When the F–N complex (FO–NO) in cubic yttria in Ia3̄ (charge +1, spin 1/2, about C1 symmetry, nucleus: Y with 5 O at 2.21 to 2.32 Å and 1 N at 2.48 Å, 2.48 Å from the atom with the most spin) is calculated with DD-PBE0 on HSE06 geometries (remark: the isotropic part lacks core polarization), the ⁸⁹Y Fermi contact coupling a_iso is -20.7 MHz and the ⁸⁹Y uniaxial hyperfine constant (A∥ − a_iso)/2 is -6.77 MHz.